Calculated properties

Calculations on the reaction Ge-Se + HF → Ge-F + H-Se of one molecule with one Ge-Se bond in GeSe2 in the amorphous state (product state, one 2.4 Å Ge–Se bond chosen for a low-energy product, attacked Ge bonded to 4 Se, leaving Se bonded to 2 Ge at 79° to the reacting bond) with r2SCAN+rVV10 (remark: a learned potential made the glass) yield a Bader atomic charge Q of the attacked germanium centre of 1.37 e, a Bader charge q(Se) of the leaving atom of -0.10 e, a Bader charge of the molecule-derived F of -0.74 e and a partial charge (Bader) on the transferred H of -0.07 e.